Relaxed structures from a DFT study of Cd on In's site at the In core of the 90° Shockley partial in InP (F-43m)

They can include metastable forms and reference structures, such as a clean host or a free molecule. Learned potentials proposed many of the starting structures, and made any amorphous part.

The defect in the dipole's cell (CdIn287P288, net moment 1 μB), relaxed in r2SCAN:
576
Lattice="20.4103 -20.5032 0.021 22.9027 20.5032 -0.0398 0 0 16.707" pbc="T T T"
P 11.42 -10.664 0.023
P 21.139 -7.26 0.003
P 28.304 -7.259 0.002
In 23.546 -6.396 0
In 30.703 -6.427 0.024
In 8.945 -6.338 0.022
P 30.783 -3.86 0.01
P 37.694 -3.928 -0.001
P 8.862 -3.804 0.028
P 23.697 -3.835 -0.003
In 3.97 -2.985 0.006
In 18.922 -2.988 -0.004
P 3.569 -0.436 0.035
P 36.879 2.938 -0.008
P 22.066 2.988 -0.012
P 15.001 3.09 -0.011
In 17.373 3.897 -0.002
In 24.483 3.865 -0.014
P 17.44 6.442 0.006
P 24.596 6.42 -0.006
P 31.884 6.363 0.039
In 19.832 7.282 -0.004
In 27.017 7.266 0
In 34.308 7.259 -0.007
P 12.65 9.8 -0.012
P 19.842 9.834 0.004
P 27.051 9.825 -0.006
In 15.045 10.631 0.034
In 22.238 10.695 -0.009
In 29.471 10.684 0.008
P 29.44 13.241 -0.013
P 22.185 13.253 -0.016
In 17.394 14.028 -0.004
In 24.591 14.106 -0.021
In 19.64 17.494 -0.033
In 8.182 0.463 0.067
In 31.866 3.786 0.113
P 15.007 13.179 0.089
In 14.524 0.571 0.195
In 33.186 -3.084 0.289
P 33.933 -0.613 0.902
In 12.018 0.582 1.446
P 36.007 -0.626 1.741
P 12.79 -3.737 1.944
In 12.695 -6.285 2.045
P 30.049 -0.494 2.007
In 25.38 0.449 1.99
In 40.858 0.449 2.03
P 11.427 3.038 2.021
In 6.738 3.917 2.048
In 13.788 3.939 2.049
In 9.061 7.296 2.037
In 23.227 17.511 2.047
P 22.855 20.06 2.029
P 17.628 -17.507 2.085
In 20.039 -16.647 2.089
P 19.915 -14.094 2.09
P 27.078 -14.043 2.071
In 15.032 -13.263 2.097
In 22.32 -13.239 2.089
P 15.038 -10.686 2.092
P 22.287 -10.682 2.087
P 29.448 -10.668 2.079
In 31.86 -9.893 2.09
In 17.463 -9.82 2.094
In 24.684 -9.817 2.088
In 10.219 -9.749 2.115
P 31.846 -7.355 2.094
P 17.518 -7.255 2.098
P 24.722 -7.262 2.086
P 10.244 -7.169 2.098
In 19.942 -6.402 2.093
In 27.12 -6.416 2.085
P 27.228 -3.858 2.076
P 5.212 -3.816 2.112
P 20.101 -3.841 2.096
In 36.516 -3.139 2.102
In 15.271 -2.958 2.076
In 22.522 -2.966 2.08
In 29.623 -3.035 2.094
In 7.647 -2.934 2.116
P 15.895 -0.459 2.112
P 22.938 -0.424 2.056
In 4.78 0.431 2.129
In 18.262 0.42 2.105
P 4.385 2.978 2.07
P 18.505 2.978 2.084
P 25.706 2.995 2.062
In 35.546 3.725 2.079
In 28.161 3.828 2.072
In 20.896 3.853 2.083
P 35.509 6.32 2.068
P 21.004 6.41 2.086
P 28.243 6.394 2.081
P 13.842 6.475 2.084
In 30.678 7.245 2.131
In 16.247 7.264 2.095
In 23.404 7.281 2.084
P 16.246 9.81 2.116
P 23.436 9.84 2.082
P 30.71 9.824 2.095
In 18.637 10.663 2.094
In 25.847 10.699 2.081
P 18.587 13.216 2.094
P 25.811 13.259 2.072
In 20.973 14.087 2.076
In 28.229 14.128 2.074
P 20.839 16.644 2.056
In 34.227 -6.536 2.223
P 7.22 -0.386 2.248
P 33.034 2.887 2.25
P 34.167 -3.998 2.41
In 32.352 0.421 2.65
P 12.316 -0.425 3.837
P 39.571 -0.436 4.049
In 28.826 0.432 4.039
In 37.09 0.43 3.989
In 11.673 -2.909 4.071
P 26.44 -0.434 4.131
In 1.13 0.434 4.146
P 14.925 2.97 4.12
P 36.852 2.972 4.148
P 7.874 3.109 4.14
In 39.292 3.841 4.128
In 10.264 3.946 4.11
P 10.255 6.488 4.121
P 24.431 16.647 4.143
In 19.639 17.527 4.132
P 21.224 -17.519 4.179
In 23.622 -16.657 4.182
P 16.278 -14.104 4.179
P 23.505 -14.104 4.178
In 18.699 -13.245 4.177
In 25.896 -13.24 4.177
P 11.423 -10.679 4.193
P 18.679 -10.686 4.177
P 25.853 -10.69 4.176
In 28.248 -9.862 4.171
In 13.84 -9.773 4.178
In 21.091 -9.829 4.176
P 21.142 -7.27 4.175
P 28.249 -7.322 4.175
P 13.872 -7.198 4.162
In 30.661 -6.588 4.188
In 16.316 -6.367 4.188
In 23.545 -6.4 4.173
In 9.04 -6.232 4.184
P 30.643 -4.065 4.166
P 37.704 -3.902 4.204
P 16.453 -3.806 4.202
P 23.688 -3.843 4.167
P 9.072 -3.627 4.188
In 3.932 -2.995 4.184
In 18.908 -2.968 4.184
In 26.091 -2.981 4.162
P 3.529 -0.451 4.165
P 19.355 -0.433 4.234
In 14.706 0.396 4.183
In 21.783 0.437 4.177
P 22.085 2.988 4.166
P 29.355 2.95 4.184
In 17.311 3.83 4.162
In 24.502 3.859 4.155
P 17.408 6.39 4.181
P 24.616 6.421 4.165
P 31.88 6.354 4.243
In 19.803 7.25 4.173
In 34.31 7.241 4.163
In 12.654 7.291 4.169
In 27.035 7.284 4.166
P 12.642 9.83 4.175
P 19.828 9.806 4.178
P 27.082 9.852 4.164
In 15.051 10.616 4.212
In 22.223 10.677 4.171
In 29.505 10.737 4.172
P 22.174 13.234 4.164
P 29.514 13.317 4.156
In 17.395 14.045 4.188
In 24.576 14.092 4.157
In 31.849 3.776 4.333
P 15.027 13.156 4.265
In 8.349 0.585 4.366
In 32.928 -3.12 4.489
P 32.253 -0.631 5.127
In 10.839 0.585 5.625
P 30.174 -0.628 5.949
P 36.125 -0.5 6.134
In 40.818 0.433 6.145
In 29.585 -3.122 6.239
In 7.621 -2.931 6.247
In 25.35 0.463 6.249
P 11.43 3.034 6.168
In 20.887 3.84 6.25
In 13.819 3.856 6.218
In 28.126 3.859 6.245
P 13.835 6.413 6.238
In 9.062 7.287 6.217
P 25.805 13.243 6.242
In 20.972 14.093 6.248
In 28.222 14.103 6.236
P 20.831 16.653 6.226
In 23.219 17.52 6.228
P 22.847 20.071 6.189
P 17.601 -17.518 6.261
In 20.019 -16.66 6.266
P 19.903 -14.104 6.269
P 27.081 -14.062 6.274
In 15.075 -13.223 6.27
In 22.311 -13.249 6.268
P 15.057 -10.66 6.262
P 22.278 -10.691 6.268
P 29.448 -10.672 6.26
In 31.854 -9.873 6.287
In 10.221 -9.763 6.279
In 17.482 -9.815 6.266
In 24.675 -9.826 6.263
P 17.536 -7.257 6.262
P 24.709 -7.273 6.264
P 31.845 -7.333 6.299
P 10.235 -7.178 6.275
In 19.957 -6.403 6.264
In 27.109 -6.444 6.266
In 12.678 -6.3 6.263
P 27.193 -3.891 6.262
P 5.204 -3.847 6.259
P 20.114 -3.847 6.262
P 12.745 -3.715 6.276
In 22.533 -2.974 6.261
In 36.507 -3.047 6.275
In 15.25 -2.92 6.301
P 6.984 -0.441 6.297
P 22.942 -0.433 6.268
In 4.62 0.424 6.283
In 18.11 0.429 6.308
P 4.38 2.982 6.254
P 18.482 2.975 6.255
P 25.686 3.007 6.255
In 35.639 3.847 6.278
In 6.751 3.891 6.251
P 20.999 6.401 6.259
P 28.233 6.418 6.263
P 35.558 6.406 6.253
In 16.23 7.245 6.27
In 23.403 7.268 6.252
In 30.664 7.271 6.306
P 16.241 9.795 6.298
P 23.434 9.828 6.256
P 30.703 9.843 6.269
In 18.634 10.648 6.266
In 25.846 10.683 6.252
P 18.593 13.199 6.266
In 34.237 -6.527 6.368
P 15.648 -0.378 6.413
P 33.219 2.943 6.431
P 34.191 -3.983 6.485
In 33.845 0.468 6.821
P 10.567 -0.44 8.004
In 29.126 0.44 8.192
In 37.361 0.406 8.169
In 25.896 -13.204 8.349
In 28.276 -9.815 8.346
P 13.895 -7.225 8.334
P 16.487 -3.841 8.35
In 26.106 -2.956 8.344
In 11.275 -2.908 8.259
P 39.747 -0.453 8.279
P 26.64 -0.427 8.261
In 21.747 0.441 8.337
P 36.878 2.937 8.346
P 7.937 2.98 8.312
P 22.065 2.989 8.346
P 29.391 2.981 8.312
P 14.999 3.103 8.332
In 10.29 3.909 8.254
In 17.376 3.899 8.347
In 24.483 3.866 8.342
In 39.293 3.852 8.324
P 24.597 6.421 8.348
P 10.253 6.452 8.296
In 12.657 7.254 8.322
In 19.832 7.282 8.349
In 34.309 7.256 8.346
P 12.648 9.796 8.339
P 27.055 9.828 8.347
In 22.237 10.693 8.344
P 29.444 13.248 8.337
P 22.184 13.251 8.338
In 17.392 14.026 8.35
In 24.589 14.103 8.331
P 24.455 16.66 8.313
In 19.637 17.494 8.322
P 21.221 -17.522 8.356
In 23.618 -16.657 8.358
P 16.282 -14.095 8.362
P 23.512 -14.098 8.357
In 18.702 -13.238 8.36
P 11.419 -10.665 8.375
P 18.679 -10.679 8.358
P 25.874 -10.654 8.352
In 13.846 -9.795 8.355
In 21.091 -9.822 8.356
P 21.143 -7.263 8.357
P 28.304 -7.261 8.355
In 8.959 -6.369 8.367
In 16.337 -6.396 8.353
In 23.549 -6.396 8.355
In 30.703 -6.428 8.376
P 30.783 -3.862 8.363
P 37.691 -3.929 8.353
P 8.854 -3.813 8.361
P 23.702 -3.835 8.35
In 3.968 -2.986 8.354
In 18.93 -2.987 8.354
P 3.531 -0.446 8.405
P 19.337 -0.448 8.359
In 1.106 0.427 8.351
In 8.186 0.406 8.354
P 17.44 6.443 8.358
P 31.884 6.364 8.392
In 27.019 7.268 8.354
P 19.842 9.833 8.357
In 15.043 10.628 8.385
In 29.476 10.686 8.36
P 15.006 13.177 8.442
In 14.543 0.59 8.547
In 31.867 3.786 8.466
In 33.186 -3.084 8.642
P 33.933 -0.613 9.255
In 12.034 0.622 9.779
P 36.006 -0.627 10.096
P 12.747 -3.703 10.289
In 25.382 0.449 10.345
P 11.43 3.062 10.344
P 17.626 -17.508 10.442
In 20.037 -16.647 10.446
P 19.914 -14.095 10.446
P 27.088 -14.068 10.424
In 15.032 -13.267 10.45
In 22.318 -13.238 10.442
P 15.04 -10.69 10.445
P 22.287 -10.682 10.441
P 29.448 -10.674 10.43
In 31.859 -9.896 10.441
In 17.466 -9.825 10.447
In 24.685 -9.817 10.441
P 31.845 -7.358 10.446
P 24.723 -7.263 10.44
In 19.948 -6.405 10.445
In 27.121 -6.417 10.439
In 12.678 -6.289 10.392
P 27.23 -3.859 10.43
P 20.109 -3.845 10.447
In 22.529 -2.967 10.433
In 29.625 -3.036 10.448
In 15.278 -2.943 10.418
P 30.051 -0.494 10.359
P 22.941 -0.425 10.412
In 40.851 0.448 10.392
P 4.4 2.977 10.423
P 18.495 2.979 10.439
P 25.706 2.995 10.417
In 35.545 3.724 10.433
In 28.161 3.829 10.426
In 6.765 3.888 10.371
In 20.89 3.851 10.439
In 13.794 3.955 10.392
P 35.508 6.32 10.422
P 21.001 6.409 10.44
P 28.243 6.395 10.435
P 13.841 6.486 10.432
In 9.065 7.289 10.378
In 16.249 7.267 10.446
In 23.402 7.28 10.438
P 23.436 9.839 10.436
In 18.638 10.664 10.447
In 25.848 10.698 10.435
P 18.586 13.216 10.448
P 25.813 13.259 10.424
In 20.973 14.086 10.429
In 28.232 14.121 10.43
P 20.838 16.643 10.41
In 23.226 17.51 10.4
P 22.846 20.057 10.398
In 10.22 -9.76 10.47
P 17.524 -7.261 10.451
P 10.236 -7.174 10.457
P 5.222 -3.82 10.457
In 36.514 -3.14 10.456
In 7.655 -2.948 10.497
P 15.852 -0.442 10.498
In 4.769 0.429 10.467
In 18.239 0.423 10.478
In 30.677 7.244 10.485
P 16.246 9.812 10.469
P 30.708 9.825 10.45
In 34.226 -6.538 10.576
P 7.233 -0.399 10.566
P 33.034 2.887 10.604
P 34.166 -3.999 10.764
In 32.352 0.42 11.004
P 12.165 -0.385 12.218
In 37.086 0.43 12.345
P 39.566 -0.437 12.409
In 28.828 0.432 12.392
In 10.303 3.963 12.442
P 21.233 -17.518 12.531
In 23.63 -16.654 12.531
P 16.277 -14.105 12.533
P 23.507 -14.102 12.53
In 18.697 -13.245 12.531
In 25.899 -13.244 12.521
P 18.678 -10.687 12.531
P 25.855 -10.694 12.527
In 28.251 -9.866 12.523
In 13.838 -9.769 12.522
In 21.09 -9.829 12.53
P 21.143 -7.271 12.529
P 28.25 -7.325 12.529
P 13.868 -7.191 12.502
In 30.662 -6.59 12.541
In 16.315 -6.369 12.534
In 23.545 -6.4 12.526
P 30.643 -4.066 12.52
P 16.453 -3.808 12.537
P 23.69 -3.844 12.521
In 3.941 -2.998 12.536
In 18.909 -2.971 12.529
In 26.093 -2.982 12.516
In 11.645 -2.909 12.471
P 3.549 -0.451 12.52
P 26.444 -0.435 12.483
In 1.142 0.435 12.502
In 21.78 0.437 12.53
P 14.904 2.979 12.475
P 22.082 2.988 12.52
P 29.356 2.95 12.537
P 36.851 2.972 12.502
P 7.912 3.124 12.501
In 17.304 3.828 12.52
In 39.291 3.84 12.483
In 24.499 3.858 12.509
P 17.403 6.389 12.535
P 24.614 6.42 12.519
P 10.259 6.497 12.472
In 19.8 7.248 12.527
In 34.31 7.242 12.518
In 12.66 7.298 12.522
In 27.034 7.283 12.52
P 12.642 9.835 12.529
P 19.827 9.805 12.531
P 27.08 9.851 12.519
In 22.223 10.677 12.524
In 29.503 10.733 12.531
P 22.175 13.235 12.516
P 29.509 13.313 12.515
In 17.396 14.045 12.542
In 24.579 14.092 12.511
P 24.438 16.649 12.492
In 19.639 17.527 12.486
P 11.422 -10.676 12.551
In 9.037 -6.251 12.557
P 37.704 -3.902 12.557
P 9.063 -3.646 12.557
P 19.35 -0.436 12.59
In 14.626 0.414 12.558
P 31.88 6.354 12.597
In 15.053 10.618 12.565
P 15.027 13.157 12.618
In 8.263 0.611 12.684
In 31.85 3.777 12.686
In 32.928 -3.121 12.843
P 32.253 -0.632 13.481
In 10.968 0.625 14.207
P 30.174 -0.628 14.303
P 36.123 -0.5 14.489
In 40.824 0.434 14.498
P 11.424 3.101 14.542
P 22.855 20.072 14.541
P 17.604 -17.517 14.613
In 20.022 -16.659 14.617
P 19.903 -14.103 14.622
P 27.085 -14.054 14.621
In 15.073 -13.219 14.621
In 22.31 -13.247 14.621
P 15.054 -10.656 14.61
P 22.278 -10.69 14.621
P 29.451 -10.671 14.614
In 31.856 -9.871 14.644
In 10.222 -9.752 14.638
In 17.479 -9.812 14.617
In 24.675 -9.826 14.612
P 17.532 -7.254 14.611
P 24.708 -7.272 14.617
P 10.241 -7.171 14.643
In 19.953 -6.403 14.615
In 27.109 -6.445 14.619
In 12.686 -6.274 14.609
P 27.192 -3.892 14.616
P 5.204 -3.838 14.613
P 20.11 -3.848 14.611
P 12.765 -3.715 14.615
In 29.585 -3.122 14.593
In 22.529 -2.976 14.612
In 36.508 -3.047 14.629
In 15.236 -2.939 14.637
P 22.947 -0.436 14.615
In 4.666 0.436 14.618
In 25.353 0.463 14.6
P 4.393 2.989 14.601
P 18.475 2.972 14.61
P 25.687 3.006 14.607
In 20.882 3.838 14.603
In 35.638 3.848 14.632
In 6.758 3.905 14.621
In 13.842 3.875 14.591
In 28.127 3.859 14.598
P 13.835 6.428 14.598
P 20.997 6.4 14.612
P 28.233 6.417 14.616
P 35.558 6.407 14.608
In 9.069 7.288 14.578
In 16.234 7.251 14.627
In 23.401 7.268 14.605
P 23.434 9.828 14.609
P 30.705 9.843 14.625
In 18.637 10.65 14.62
In 25.846 10.685 14.607
P 18.595 13.201 14.62
P 25.806 13.246 14.597
In 20.974 14.095 14.602
In 28.223 14.108 14.6
P 20.835 16.654 14.578
In 23.225 17.521 14.579
P 31.846 -7.332 14.654
In 34.238 -6.526 14.722
In 7.64 -2.968 14.65
P 7.06 -0.443 14.669
In 18.088 0.426 14.655
In 30.665 7.272 14.661
P 16.243 9.799 14.652
P 34.191 -3.983 14.84
P 15.623 -0.387 14.754
P 33.219 2.943 14.785
In 33.844 0.468 15.176
P 10.496 -0.48 16.434
In 29.125 0.44 16.546
In 37.362 0.407 16.521
Cd 11.313 -2.961 16.63
P 39.748 -0.453 16.629
P 26.639 -0.428 16.614
P 21.225 -17.522 16.705
In 23.62 -16.656 16.712
P 16.281 -14.091 16.714
P 23.513 -14.097 16.707
In 18.701 -13.235 16.713
In 25.893 -13.196 16.699
P 18.676 -10.675 16.711
P 25.874 -10.647 16.702
In 13.845 -9.79 16.705
In 21.089 -9.82 16.709
In 28.277 -9.813 16.7
P 13.894 -7.226 16.68
In 16.331 -6.389 16.702
P 16.484 -3.837 16.697
In 26.102 -2.956 16.697
P 19.346 -0.451 16.691
In 1.133 0.427 16.692
In 21.751 0.44 16.68
P 7.922 3.022 16.691
P 29.39 2.98 16.665
In 10.286 3.922 16.663
In 39.294 3.855 16.676
P 10.254 6.464 16.663
In 12.659 7.259 16.688
P 24.457 16.665 16.667
